DFT results

crystal & symmetry & functional & c$_{44}$ [GPa] & isotropic Poisson ratio (VRH) & isotropic aggregate V$_P$ [km s⁻¹] & speed of sound (shear waves, polycrystal) [km s⁻¹] & θ$_D$ from the mean sound velocity [K] \\
\hline
LaRu2GeP & I4mm & SevenNet-0 (machine-learned potential) & 26.14 & 0.364 & 4.513 & 2.087 & 264.3 \\